Computed values

formula & space group & case & functional & remark & surface formation energy [J/m^2] & experiment \\
\hline
SbO2 & P-6m2 & (0001) surface & r2SCAN meta-GGA & perhaps lowered by a distortion & 0.95 & - \\
TiTcO4 & I41md & (110) surface & r2SCAN meta-GGA & - & 1.31 & - \\
RbAg(NO$_{3}$)F & P$\bar{6}$m2, #187 & (0001) surface plane & r2SCAN meta-GGA & perhaps lowered by a distortion & 0.28 & - \\
cubic KTaO$_{3}$ & - & (210) surface plane & r2SCAN meta-GGA & - & 1.19 & - \\
WMnB & Fmmm, #69 & (113) surface plane & r2SCAN meta-GGA & - & 2.56 & - \\
NO2 & R-3 & (01-12) surface & r²SCAN+rVV10 & perhaps lowered by a distortion & 0.06 & - \\
Sn3Ge & Pmma & (103) surface & r2SCAN meta-GGA & - & 0.72 & - \\
La$_{2}$MgGeO$_{6}$ & P$\bar{1}$, #2 & (101) surface plane & r2SCAN meta-GGA & - & 1.31 & - \\
Li$_{5}$InO$_{4}$ & Pmmn, #59 & (010) surface plane & r2SCAN meta-GGA & - & 0.77 & - \\
NaBaOsReO$_{6}$ & F$\bar{4}$3m, #216 & (110) surface plane & r2SCAN meta-GGA & - & 1.18 & - \\
Pb$_{2}$HfReO$_{6}$ & C2/m, #12 & (001) surface plane & r2SCAN meta-GGA & - & 1.04 & - \\
FeGa$_{2}$Al$_{6}$ & P$\bar{6}$2m, #189 & (10$\bar{1}$0) surface plane & r2SCAN meta-GGA & - & 0.88 & - \\
Ni4Pd & Immm & (015) surface & r²SCAN+rVV10 & - & 2.22 & - \\
BeBr$_{2}$ & Pbcm, #57 & (010) surface plane & r²SCAN+rVV10 & - & 0.25 & - \\
Hf$_{4}$Ta$_{3}$ & P6/mmm, #191 & (10$\bar{1}$3) surface plane & r2SCAN meta-GGA & - & 2.04 & - \\
HfZr3O8 & P-1 & (112) surface & r2SCAN meta-GGA & - & 1.18 & - \\
Sc2Zr3S5 & P-6m2 & (20-21) surface & r²SCAN+rVV10 & - & 1.59 & - \\
Ti$_{2}$MnCo & Fm$\bar{3}$m, #225 & (311) surface plane & r2SCAN meta-GGA & - & 2.46 & - \\
YFeRu & Imma, #74 & (103) surface plane & r2SCAN meta-GGA & - & 1.80 & - \\
V$_{3}$CoNi$_{2}$Si$_{3}$ & P2$_{1}$/c, #14 & (001) surface plane & r2SCAN meta-GGA & - & 2.71 & - \\
Zr4PtSi4 & P21/c & (102) surface & r2SCAN meta-GGA & - & 1.61 & - \\
Pt$_{2}$Al$_{3}$Si & R3m, #160 & (01$\bar{1}$8) surface plane & r2SCAN meta-GGA & - & 1.49 & - \\
hcp Co & P6$_{3}$/mmc, #194 & (20$\bar{2}$1) surface plane & r2SCAN meta-GGA & - & 2.53 & Co (β (HCP), P63/mmc): mean surface energy 2.1 J/m² \\
Nb$_{2}$V$_{3}$Ge & R$\bar{3}$m, #166 & (21$\bar{3}$1) surface plane & DFT (PBEsol) & - & 2.61 & - \\
Mn$_{5}$FeGe$_{2}$ & P$\bar{4}$m2, #115 & (113) surface plane & r2SCAN meta-GGA & - & 1.53 & - \\
CsRb$_{2}$TlAt$_{4}$ & P4/mmm, #123 & (104) surface plane & r²SCAN+rVV10 & - & 0.21 & - \\
1T-MoS2 & P-3m1 & (01-11) surface & r²SCAN+rVV10 & perhaps lowered by a distortion & 0.30 & - \\
TeO$_{3}$ & Fddd, #70 & (100) surface plane & r2SCAN meta-GGA & - & 0.61 & - \\
TiNiGe & P3m1, #156 & (01$\bar{1}$6) surface plane, no spin & r2SCAN meta-GGA & - & 2.25 & - \\
Li$_{2}$Au$_{5}$Al & Pbam, #55 & (201) surface plane & r2SCAN meta-GGA & - & 0.84 & - \\
CsRbCu$_{4}$F$_{12}$ & I$\bar{4}$m2, #119 & (213) surface plane & r²SCAN+rVV10 & - & 0.62 & - \\
CrWF$_{6}$ & P2$_{1}$/m, #11 & (100) surface plane & r²SCAN+U & - & 0.66 & - \\